Calculated properties

NiPtCo4 [Pmm2, No. 25] was studied in DFT (PBEsol), where its magnetic moment equals 1.28 Bohr magnetons per atom.

Within HISS, W3VS7Te [P3m1, No. 156] is found to have a magnetic moment of 0.09 Bohr magnetons per atom.

Ca6Eu [R-3, No. 148] (under biaxial strain of +2.4% in the (0001) plane) was studied in DFT (PBEsol), where its magnetic moment equals 1.10 Bohr magnetons per atom.

Sn3CuNd [I4mm, No. 107] was studied in rMS-RPBEl (remark: not the ground state), where its magnetic moment equals 0.74 Bohr magnetons per atom.

Within mBEEF, manganese(III) sulfide [R-3c, No. 167] (external pressure of 1.5 GPa) is found to have a magnetic moment of 0.00 Bohr magnetons per atom.

Ir7CoZn4 [C2, No. 5] was studied in DFT (PBEsol), where its magnetic moment equals 0.18 Bohr magnetons per atom.

Within DFT (LDA), YZrCo2 [P4/mmm] (remark: doubtful) is found to have a magnetic moment of 0.00 Bohr magnetons per atom.

Fe9Al2Pt [P-3m1] was studied in DFT (r2SCAN), where its magnetic moment equals 2.03 Bohr magnetons per atom.

ZnIr2Fe [P4/mmm, No. 123] was studied in MVS, where its magnetic moment equals 0.01 Bohr magnetons per atom.

Bi2NiMn6 [P-62m, No. 189] (under biaxial strain of -2% in the (10-10) plane) was studied in DFT (r2SCAN), where its magnetic moment equals 0.05 Bohr magnetons per atom.

SnPt2Mn [Fm-3m, No. 225] was studied in MS2, where its magnetic moment equals 1.07 Bohr magnetons per atom.

Within r2SCAN+rVV10, Ni2Co7 [P-31m, No. 162] is found to have a magnetic moment of 1.57 Bohr magnetons per atom.